We ran LDA on tetragonal WMn2Pt in No. 123 and found that its ΔE_f is -0.12 eV per atom.
We ran PBEsol on orthorhombic In2Ga2AsBi3 in No. 25 and found that its ΔE_f is 0.02 eV per atom.
When monoclinic La4N2O3 in No. 12 is calculated with MACE-MPA-0 (machine-learned potential), the ΔE_f is -2.54 eV per atom.
We ran BEEF-vdW on trigonal HfNbVN3 in No. 149 and found that its ΔE_f is -1.03 eV per atom.
We ran r²SCAN on orthorhombic In2Al2GaN4As in No. 44 and found that its ΔE_f is -0.56 eV per atom.
We ran r²SCAN+rVV10 on CaNiAu in Imma (remark: doubtful: it includes the strain energy of another functional's geometry) and found that its ΔE_f is -0.43 eV per atom.
We ran HSE06 on TaNbC2 in P-6 (remark: doubtful: it includes the strain energy of another functional's geometry) and found that its ΔE_f is -0.15 eV per atom.
We ran RPA@r²SCAN on hexagonal WRh3 in No. 194 and found that its ΔE_f is -0.29 eV per atom.